Simulation summary

[r2SCAN] LaRhAgGa2 [Cmme], Li substitutional on Ag, 1 in 6: density of states within about 0.4 eV of the Fermi level = 0.506 states/eV per atom
[HSE06] BaIrCu [C2/m], Ca substituting for Ba, 1 in 12: substitution energy = -0.1 eV
[LDA] ordered Mg2In2.5Ga0.5(001) surface [P-1], 13.5 Å film: work function = 4.0 eV
[rMS-RPBEl] Ta3Si5C8 [P3m1], Nb substitutional on Ta (site 1 of 3), 16.7% Nb: density of states within about 0.4 eV of the Fermi level = 0.305 states/eV per atom
[PBEsol] Y3In3SeS5 [Cm]: bulk modulus = 39 GPa
[TPSSh] BaSiF6 [Fm-3m]: theoretical widest gap near the Fermi level = 8.567 eV, theoretical gap between filled and empty levels = 8.567 eV
[HSE06] YPt2B [P3_212], Co substitutional on Pt, 1 in 18 (remark: doubtful: it includes the strain energy of another functional's geometry): substitution energy = 2.4 eV
[SOGGA] HfTi2C2 [R-3m], (11-20) surface, 7.9 Å film: work function = 3.3 eV
[TASK] Sr2In2O5, (100)-oriented slab, about 14 Å thick (on the ordered crystal's own axes): ionization potential = 3.7 eV
[r²SCAN+rVV10] Y4CoPd(110) surface [C2/c], 12.7 Å film: work function = 3.3 eV
[HSE06] K3Ta2NbO9 [Cmmm], neutral vacant K site (site 1 of 2), 30-atom cell: theoretical widest gap near the Fermi level = 3.240 eV, theoretical gap between filled and empty levels = 0.000 eV
[HSE06] Ta5VMo4(110) surface [P4/mmm], 4.5 Å film: work function = 4.5 eV
[Stillinger-Weber (force field)] ordered Cd0.2Hg0.8Se0.2Te0.8 [P1]: transverse speed of sound in a polycrystal = 1.458 km/s, elastic Debye temperature = 152.6 K
[HISS] Zr6Mn7 [R-3m], (10-11) surface, 12.5 Å film: work function = 3.3 eV
[HISS] PtAgO2(110) surface [C2/m], 8.8 Å film: ionization potential = 6.7 eV
[PBEsol] Y3C2 [R-3m] (remark: without LO-TO splitting): highest zone-center phonon frequency = 525 cm⁻¹
[HSE06] ordered Sn0.5Ge0.25Si0.25(10-10) surface [P-3m1], 3.7 Å film, hydrogen-capped: theoretical smallest direct gap = 1.006 eV
[r2SCAN] TiNbCo16 [C2/m] (remark: doubtful): formation energy = 0.0 eV per atom
[PBEsol] RhCo4Pt3(010) surface [C2/m], 5.3 Å film: net magnetic moment = 1.2 μB per atom
[r²SCAN+D3(BJ)-ATM] Ta6NbVC4 [P3m1], neutral vacant C site (site 2 of 4), 48-atom cell (remark: doubtful: the moment doesn't fit the electron count, so bands are partly filled on this k-mesh): theoretical gap between filled and empty levels = 0.000 eV
[HISS] AgCu2Zn3 [P4/mmm], neutral Ag on the Zn site (14-fold site), 24-atom cell (remark: doubtful): density of states within about 0.4 eV of the Fermi level = 0.190 states/eV per atom
[r²SCAN+SOC] Hf3Ta2Ga3 [P6_3/mcm], Si substitutional on Ga, 1 in 12 (remark: doubtful: it includes the strain energy of another functional's geometry): substitution energy = -0.9 eV
[mBEEF] Cd5ZnSe4Te2 [Cm], neutral vacant Cd site (site 5 of 5), 36-atom cell, from the pure elements (remark: doubtful: it includes the strain energy of another functional's geometry): formation energy = 3.3 eV
[vdW-DF2] SnSb2Te4 [R-3m], Mo substitutional on Sn, 1 in 4 (remark: doubtful: it includes the strain energy of another functional's geometry): substitution energy = 1.8 eV